According to DFT-r2SCAN, C₅Ta₃Ti₂ [C2/m, #12] has a density of states within about 0.2 eV of the Fermi level of 0.285 states/eV per atom.

According to PET-OMat-S (machine-learned potential), C₈GeSi₇ [P3m1, #156] (remark: without LO-TO splitting) has a highest zone-center phonon of 904 cm⁻¹.

According to SevenNet-l3i5 (machine-learned potential), Mn2InB2 [Cmmm] (remark: without LO-TO splitting) has a highest zone-center phonon of 889 cm⁻¹.

At the DFT-PBE level, Hf₂O₈TiZr [P-4m2, #115] (under an applied pressure of 6 GPa) (remark: doubtful: the differences between the cells may be largely numerical noise or rounding) shows a hole mass (harmonic mean over directions) of 1.187 m_e.

According to DFT-PBE, S₈Sn₃Zr [R-3m, #166] has an elastic Debye temperature of 270.9 K.

At the DFT-PBEsol level, Al₂Ni₇Pb₂ [P-6m2, #187] shows a formation energy of -0.07 eV per atom.

At the r²SCAN+rVV10 level, SSe₃W₂ [Cm, #8] ((001) in-plane biaxial strain of +0.8%) shows a calculated smallest direct gap of 1.582 eV.

According to DFT-PBE, Co₄CuNi₃ [P-4m2, #115] has a formation energy of 0.05 eV per atom.

At the DFT-PBEsol level, O₆RuSr₂Ti [I4/m, #87] shows a formation energy of -2.62 eV per atom.

At the r²SCAN0 level, InN₄Sc₃ [Cmmm, #65] shows a calculated smallest direct gap of 2.869 eV.

At the DFT-PBEsol level, O₄SiSn [Cmmm, #65] (-3% (001) biaxial strain, out-of-plane dimension fixed) shows a mean distance to the nearest neighbour of 1.802 Å, a shortest distance from O to its first shell of neighbours of 1.706 Å and a longest distance from O to its first shell of neighbours of 2.225 Å.

At the MACE-MPA-0 (machine-learned potential) level, L12 Pt₃Ti [Pm-3m, #221] ((001) in-plane biaxial strain of +1.2%) (remark: without LO-TO splitting) shows a highest zone-center phonon of 180 cm⁻¹.

According to DFT (LDA), CoNi [P4/nmm, #129] has a calculated band gap of 0.00 eV.

At the MACE-MPA-0 (machine-learned potential) level, Cu4PAs [P4mm] shows an elastic constant C44 of 16.00 GPa.

According to PET-OMAD-S+D3(BJ) (machine-learned potential), AlAs₆B₅ [P-6m2, #187] has a formation energy of 0.73 eV per atom.

At the DFT-PBE level, Ba2LaCu3O6 [P4/mmm] (on the lattice of Ba2LaAg3O6) shows a magnetic moment of 0.00 μB per atom.

According to PET-OMAD-S (machine-learned potential), CGePb₂ [P-4m2, #115] has a formation energy of 1.02 eV per atom.

According to DFT-r2SCAN, CuInO [C2/c, #15] (under an applied pressure of 2.5 GPa) (remark: doubtful: the average over energy may be far from the value at the Fermi level itself, and can even change the other way) has a density of states within about 0.4 eV of the Fermi level of 0.179 states/eV per atom.

According to SevenNet-0 (machine-learned potential), CdSSeZn [P3m1, #156] ((0001) in-plane biaxial strain of +2.4%) has a lowest optical phonon at the zone centre (negative if imaginary) of 50.05 cm⁻¹.

At the DFT-PBE level, α′-Ag₃In ((110) in-plane biaxial strain of +0.5%) shows a density of states within about 0.2 eV of the Fermi level of 0.289 states/eV per atom and a mean Fermi velocity of 12.44 10⁵ m/s.

According to DFT (LDA), a sheet of Re2SeS3 has a mean distance to the nearest neighbour of 2.388 Å, a height between the outermost atoms of 3.398 Å, a lattice constant a of 3.006 Å, a lattice constant b of 5.655 Å and a mean distance from the Re site to its 6 nearest neighbours of 2.418 Å.

At the DFT-PBEsol level, B₅NP₄ [Cm, #8] shows a hole mass (harmonic mean over directions) of 0.291 m_e.

According to rev-vdW-DF2, InS [C2/m] (+1% biaxial strain in the (001) plane, other dimensions held) has a hole mass (harmonic mean over directions) of 0.318 m_e.

At the PBE+D3(BJ) level, AgLi₇O₄ [P-43m, #215] (fixed NaLi₇O₄ cell) shows an electron effective mass of 0.56 electron masses.